Compound & Symmetry & Functional & Elastic stiffness coefficient c$_{44}$ [GPa] & VRH Poisson's ratio & Speed of sound (longitudinal, polycrystalline) [km/s] & Shear sound speed (polycrystalline) [km/s] & Debye temperature Θ$_D$ from the average sound velocity [K] \\
\hline
tetragonal CaHfIr & P4/nmm & PET-OMat-S (machine-learned potential) & 15.62 & 0.356 & 3.237 & 1.529 & 176.0 \\